Calculations on a Ga atom (bonded to 4 O; 3.61 Å from the defect) at interstitial H (charge -1; as H on metal; nearest metals Ga at 1.7 Å, In at 2.3 Å, Ga at 2.5 Å, Ga at 2.6 Å and Zn at 3.1 Å) in InGaZnO4 (amorphous, quench rate = 270 K/ps) with LAK on r2SCAN geometries (remark: such values missed their lab check; a learned potential made the glass; usually not the lowest form at this charge) yield a nuclear quadrupole coupling constant C_Q of ⁷¹Ga of 10.5 MHz.